{"formula": "H2Zn2O3", "sg": "No. 164", "xc": "G0W0+BSE", "n_BSE(589 nm)": 1.922}
{"formula": "barium calcium oxide BaCa3O4", "sg": "No. 65", "case": "1.5 GPa", "xc": "HSE06+BSE", "n_BSE(589 nm)": 2.017}
{"formula": "monoclinic hafnium dioxide", "case": "+3% shear, axes [010] and [001]", "xc": "HSE06+BSE", "n_BSE(589 nm)": 2.221, "measured": "HfO2 (monoclinic, P21/c): refractive index 1.88 (film, at 630 nm, sputtered 120 min, 410 nm thick, spectrophotometry)"}
{"formula": "Ca2H3Br", "sg": "No. 164", "case": "uniaxial strain ε = -0.8% along [0001]", "xc": "HSE06+BSE", "n_BSE(589 nm)": 2.415}